DFT results

- Nb2V3Fe [P63/mmc]: r²SCAN interband part of Im ε(ω) at a photon energy of 3 eV 20, interband part of Im ε(ω) at a photon energy of 5 eV 12
- Rh4PdGa5 [P4/mmm]: r²SCAN modulus of rigidity (G) 62.6 GPa, elastic modulus (E) 170 GPa, Poisson's ratio ν 0.36, ρ 10.5 g/cm³, modulus of hydrostatic compression 195 GPa, universal anisotropy index A^U 0.32
- BaPuV2O8 [C2/m]: r²SCAN electron effective mass along the a axis 33 mₑ, b-axis electron effective mass 46 mₑ
- Cu2CdB2O6 [P21/c]: r²SCAN effective mass of electrons at an angle of 13° to the normal of the (100) plane 18 mₑ, b-axis electron effective mass 31 mₑ
- sodium bismuth oxide Na7BiO6 [No. 12]: r2SCAN shifted to the HSE06 gap direct absorption onset at α = 1 μm⁻¹ 3.14 eV, calculated onset–gap separation (E_onset − E_gap) 0.39 eV, direct absorption onset at α = 10 μm⁻¹ 3.51 eV, linear absorption coefficient (direct transitions, 589 nm) 0.00 per μm, photovoltaic efficiency limit of a 0.5 μm film from direct optical transitions 3.0 %
- As1 O4 Rh1 [No. 65]: r²SCAN E_form -1.08 eV/atom
- UHSBr [R3m]: r2SCAN+rVV10 in-plane (ab) electron effective mass 4.1 mₑ
- calcium nickel iridium antimonide Ca2Ni4IrSb3 [No. 115]: r²SCAN ρ 7.84 g/cm³, modulus of hydrostatic compression 100 GPa